Simulation summary

r2SCAN ΔSCF on r2SCAN+rVV10 geometries predicts that a Cl atom (bonded to 3 Ru of the surface) of reacted SiHCl3 (split into Cl2Si (on Ru), H (on Ru) and Cl (on Ru)) on clean Ru(0001) (areal coverage of 0.99 per square nanometer) (remark: not checked against measurements; other products may be lower) has a core-level Cl 2p3/2 binding-energy shift (relative to Cl bonded to Si in gaseous SiHCl3, after adding the adsorbate-free surface's work function) of -2.77 eV, an initial-state part of the Cl 2p3/2 shift (relative to Cl bonded to Si in gaseous SiHCl3, after adding the adsorbate-free surface's work function) of 0.73 eV and a final-state (screening) part of the Cl 2p3/2 shift (relative to Cl bonded to Si in gaseous SiHCl3, after adding the adsorbate-free surface's work function) of -3.50 eV.
HSE06 ΔSCF on r2SCAN+rVV10 geometries gives a Cl atom (bonded to Si; Cl-Si 2.08 Å) of intact adsorbed SiH2Cl2 on Si(100)-(2×1) with every dimer capped by one NH2 and one H, the NH2 groups aligned on one side of the row (areal coverage of 0.85 per square nanometer) (remark: not checked against measurements; at best metastable, as a reacted form is lower) a core-level Cl 2p3/2 binding-energy shift (relative to Cl bonded to Si in gaseous SiH2Cl2) of -2.64 eV.
HSE06 ΔSCF on r2SCAN+rVV10 geometries predicts that a Cl atom (bonded to Ge; accepting an H bond from O; one of 2 alike) of intact adsorbed GeCl2 on (101)-oriented α-cristobalite SiO2 with a single-silanol surface concentration of 4.9 × 10¹⁴ cm⁻² (areal coverage of 0.61 per square nanometer) (remark: not checked against measurements) has a core-level Cl 2p3/2 binding-energy shift (relative to Cl bonded to Ge in gaseous GeCl2) of -1.05 eV.
PBEsol ΔSCF on r2SCAN+rVV10 geometries predicts that a Cl atom (in Cl3Si; bonded to Si; one of 2 alike) of reacted SiCl4 (split into Cl3Si (on Al and Ni) and Cl (on Al and Ni)) on clean NiAl(110) (areal coverage of 1.08 per square nanometer) (remark: not checked against measurements; other products may be lower) has a core-level Cl 2p3/2 binding-energy shift (relative to Cl bonded to Si in gaseous SiCl4, after adding the adsorbate-free surface's work function) of -2.77 eV.
r2SCAN ΔSCF on r2SCAN+rVV10 geometries gives a Cl atom (in Cl3Ti; bonded to Ti) of the adsorbed product of the step TiCl4 → TiCl3* + Cl* on Mo(110), with half a layer of O in threefold hollows (2×1) (coverage 0.89 per nm²) (remark: not checked against measurements; the product may have lower forms) a core-level Cl 2p3/2 binding-energy shift (relative to Cl bonded to Ti in gaseous TiCl4, after adding the adsorbate-free surface's work function) of -2.61 eV, an initial-state part of the Cl 2p3/2 shift (relative to Cl bonded to Ti in gaseous TiCl4, after adding the adsorbate-free surface's work function) of -0.60 eV and a final-state (screening) part of the Cl 2p3/2 shift (relative to Cl bonded to Ti in gaseous TiCl4, after adding the adsorbate-free surface's work function) of -2.01 eV.
r2SCAN ΔSCF on r2SCAN+rVV10 geometries gives a Cl atom (bonded to Al, and to Al of the surface) of intact adsorbed AlMe2Cl on clean Al(111) (areal coverage of 0.91 per square nanometer) (remark: not checked against measurements) a core-level Cl 2p3/2 binding-energy shift (relative to Cl bonded to Al in gaseous AlMe2Cl, after adding the adsorbate-free surface's work function) of -2.03 eV, an initial-state part of the Cl 2p3/2 shift (relative to Cl bonded to Al in gaseous AlMe2Cl, after adding the adsorbate-free surface's work function) of 0.67 eV and a final-state (screening) part of the Cl 2p3/2 shift (relative to Cl bonded to Al in gaseous AlMe2Cl, after adding the adsorbate-free surface's work function) of -2.70 eV.
HSE06 ΔSCF on r2SCAN+rVV10 geometries gives a Cl atom (bonded to Si; Cl-Si 2.04 Å; one of 4 alike) of intact adsorbed Si2Cl6 on β-Si3N4(0001) with 6.0 NH2 and 6.0 NH per nm² (coverage 0.67 per nm²) (remark: not checked against measurements) a core-level Cl 2p3/2 binding-energy shift (relative to Cl bonded to Si in gaseous Si2Cl6) of -2.55 eV.
RPBE ΔSCF on r2SCAN+rVV10 geometries gives a Cl atom (bonded to Mo, and to Ni of the surface) of intact adsorbed MoO2Cl2 on clean (010)-oriented NiSi surface (Pnma convention, b shorter than a and c) (areal coverage of 0.89 per square nanometer) (remark: not checked against measurements; the thin slab distorts; the surface is metastable, as it has a lower form) a core-level Cl 2p3/2 binding-energy shift (relative to Cl bonded to Mo in gaseous MoO2Cl2, after adding the adsorbate-free surface's work function) of -3.23 eV.
r2SCAN ΔSCF on r2SCAN+rVV10 geometries gives a Cl atom (bonded to 2 Hf of the surface) of reacted BCl3 (split into BCl2 (on Hf and O) and Cl (on Hf)) on bare monoclinic HfO2(001) (coverage 0.95 per nm²) (remark: not checked against measurements; the surface is metastable, as it has a lower form; other products may be lower) a core-level Cl 2p3/2 binding-energy shift (relative to Cl bonded to B in gaseous BCl3) of -2.69 eV, an initial-state part of the Cl 2p3/2 shift (relative to Cl bonded to B in gaseous BCl3) of -1.01 eV and a final-state (screening) part of the Cl 2p3/2 shift (relative to Cl bonded to B in gaseous BCl3) of -1.68 eV.
r2SCAN ΔSCF on r2SCAN+rVV10 geometries gives a Cl atom (bonded to Al of the surface) of the adsorbed product of the step HfCl4 → HfCl3* + Cl* on bare α-Al2O3(0001) (coverage 0.73 per nm²) (remark: not checked against measurements; the product may have lower forms) a core-level Cl 2p3/2 binding-energy shift (relative to Cl bonded to Hf in gaseous HfCl4) of -3.46 eV, an initial-state part of the Cl 2p3/2 shift (relative to Cl bonded to Hf in gaseous HfCl4) of -3.06 eV and a final-state (screening) part of the Cl 2p3/2 shift (relative to Cl bonded to Hf in gaseous HfCl4) of -0.40 eV.
PBEsol ΔSCF on r2SCAN+rVV10 geometries gives a Cl atom (in ClHSi; bonded to Si; accepting an H bond from O) of the adsorbed product of the step O-H* + O-SiHCl2* → (O)2SiHCl* + HCl (earlier: SiHCl3 binds at O-H and loses Cl as HCl) on amorphous InGaZnO4 bearing 6.9 OH groups per square nanometer (areal coverage of 0.86 per square nanometer) (remark: not checked against measurements; one small patch, and a learned potential made the glass; the surface is metastable, as it has a lower form; the product may have lower forms) a core-level Cl 2p3/2 binding-energy shift (relative to Cl bonded to Si in gaseous SiHCl3) of -2.16 eV.
r2SCAN ΔSCF on r2SCAN+rVV10 geometries gives a Cl atom (bonded to Si, and to Rh of the surface) of intact adsorbed SiMe3Cl on clean Rh(111) (areal coverage of 1.01 per square nanometer) (remark: not checked against measurements; at best metastable, as a reacted form is lower) a core-level Cl 2p3/2 binding-energy shift (relative to Cl bonded to Si in gaseous SiMe3Cl, after adding the adsorbate-free surface's work function) of -0.56 eV, an initial-state part of the Cl 2p3/2 shift (relative to Cl bonded to Si in gaseous SiMe3Cl, after adding the adsorbate-free surface's work function) of 2.00 eV and a final-state (screening) part of the Cl 2p3/2 shift (relative to Cl bonded to Si in gaseous SiMe3Cl, after adding the adsorbate-free surface's work function) of -2.56 eV.
RPBE ΔSCF on r2SCAN+rVV10 geometries gives a Cl atom (bonded to Ti of the surface) of reacted SiHCl3 (split into Cl2HSi (on Ti) and Cl (on Ti)) on clean TiN(100) (areal coverage of 0.86 per square nanometer) (remark: not checked against measurements; other products may be lower) a core-level Cl 2p3/2 binding-energy shift (relative to Cl bonded to Si in gaseous SiHCl3, after adding the adsorbate-free surface's work function) of -5.88 eV.
r2SCAN ΔSCF on r2SCAN+rVV10 geometries gives a Cl atom (bonded to P; one of 3 alike) of intact adsorbed PCl3 on bare Cu(111) (coverage 1.14 per nm²) (remark: not checked against measurements; at best metastable, as a reacted form is lower) a core-level Cl 2p3/2 binding-energy shift (relative to Cl bonded to P in gaseous PCl3, after adding the adsorbate-free surface's work function) of -2.23 eV, an initial-state part of the Cl 2p3/2 shift (relative to Cl bonded to P in gaseous PCl3, after adding the adsorbate-free surface's work function) of 0.49 eV and a final-state (screening) part of the Cl 2p3/2 shift (relative to Cl bonded to P in gaseous PCl3, after adding the adsorbate-free surface's work function) of -2.72 eV.
HSE06 ΔSCF on r2SCAN+rVV10 geometries predicts that a Cl atom (in Cl3Hf; bonded to Hf; accepting an H bond from O; one of 3 alike) of the adsorbed product of the step O-H* + HfCl4 → O-HfCl3* + HCl on GaN(0001) with its top Ga layer fully capped by OH and H2O in a 3:1 ratio (areal coverage of 0.95 per square nanometer) (remark: not checked against measurements; the slab has an unscreened polarization field; the surface is metastable, as it has a lower form; the product may have lower forms) has a core-level Cl 2p3/2 binding-energy shift (relative to Cl bonded to Hf in gaseous HfCl4) of -2.75 eV.
HSE06 ΔSCF on r2SCAN+rVV10 geometries gives a Cl atom (in Cl3Hf; bonded to Hf; one of 3 alike) of the adsorbed product of the step O-H* + HfCl4 → O-HfCl3* + HCl on 4H-SiC(0001) with each outermost Si capped by one OH (areal coverage of 1.02 per square nanometer) (remark: not checked against measurements; an idealized termination; the product may have lower forms) a core-level Cl 2p3/2 binding-energy shift (relative to Cl bonded to Hf in gaseous HfCl4) of -2.86 eV.
RPBE ΔSCF on r2SCAN+rVV10 geometries predicts that a Cl atom (in Cl2W; bonded to W) of reacted WCl5 (split into Cl2W (on Co and Si), 2 × Cl (on Si) and Cl (on Co and Si)) on bare CoSi2(111), ending in a Si-Co-Si trilayer (coverage 0.91 per nm²) (remark: not checked against measurements; other products may be lower) has a core-level Cl 2p3/2 binding-energy shift (relative to Cl bonded to H in gaseous HCl, after adding the adsorbate-free surface's work function) of -4.29 eV.
RPBE ΔSCF on r2SCAN+rVV10 geometries predicts that a Cl atom (bonded to Al and 2 Ru of the surface; one of 2 alike) of reacted NbCl5 (split into Cl3Nb (on Al and Ru) and 2 × Cl (on Al and Ru)) on bare RuAl(110) (coverage 1.00 per nm²) (remark: not checked against measurements; other products may be lower) has a core-level Cl 2p3/2 binding-energy shift (relative to Cl bonded to Nb in gaseous NbCl5, the mean over its unlike such atoms, after adding the adsorbate-free surface's work function) of -2.28 eV.
r2SCAN ΔSCF on r2SCAN+rVV10 geometries gives a Cl atom (bonded to 3 Ir of the surface) of reacted WOCl4 (split into Cl3OW (on Ir) and Cl (on Ir)) on clean Ir(111) (areal coverage of 0.98 per square nanometer) (remark: not checked against measurements; other products may be lower) a core-level Cl 2p3/2 binding-energy shift (relative to Cl bonded to W in gaseous WOCl4, after adding the adsorbate-free surface's work function) of -1.74 eV, an initial-state part of the Cl 2p3/2 shift (relative to Cl bonded to W in gaseous WOCl4, after adding the adsorbate-free surface's work function) of 1.30 eV and a final-state (screening) part of the Cl 2p3/2 shift (relative to Cl bonded to W in gaseous WOCl4, after adding the adsorbate-free surface's work function) of -3.04 eV.
HSE06 ΔSCF on r2SCAN+rVV10 geometries gives a Cl atom (in ClH2Si; bonded to Si, and to Al of the surface) of reacted SiH2Cl2 (split into ClH2Si (on Al and N) and Cl (on Al)) on clean AlN(10-10) (areal coverage of 1.08 per square nanometer) (remark: not checked against measurements; other products may be lower) a core-level Cl 2p3/2 binding-energy shift (relative to Cl bonded to Si in gaseous SiH2Cl2) of -1.47 eV.
PBEsol ΔSCF on r2SCAN+rVV10 geometries predicts that a Cl atom (in Cl2MoO; bonded to Mo, and to W of the surface) of the adsorbed product of the step MoO2Cl2 → MoOCl2* + O* on clean W(110) (areal coverage of 0.88 per square nanometer) (remark: not checked against measurements; the product may have lower forms) has a core-level Cl 2p3/2 binding-energy shift (relative to Cl bonded to Mo in gaseous MoO2Cl2, after adding the adsorbate-free surface's work function) of -2.94 eV.
PBEsol ΔSCF on r2SCAN+rVV10 geometries gives a Cl atom (bonded to Zr of the surface) of reacted HCl (split into Cl (on Zr) and H (on O)) on clean (-111)-oriented monoclinic ZrO2 surface (areal coverage of 0.75 per square nanometer) (remark: not checked against measurements; other products may be lower) a core-level Cl 2p3/2 binding-energy shift (relative to Cl bonded to H in gaseous HCl) of -4.08 eV.
RPBE ΔSCF on r2SCAN+rVV10 geometries gives a Cl atom (bonded to Ta of the surface; one of 4 alike) of reacted SiCl4 (split into Si (on N) and 4 × Cl (on Ta)) on distorted cubic TaN(100) without adsorbates (areal coverage of 0.65 per square nanometer) (remark: not checked against measurements; the thin slab distorts; the surface is metastable, as it has a lower form; the slab is probably too thin, so it may be 0.4 eV off; other products may be lower) a core-level Cl 2p3/2 binding-energy shift (relative to Cl bonded to Si in gaseous SiCl4, after adding the adsorbate-free surface's work function) of -4.55 eV.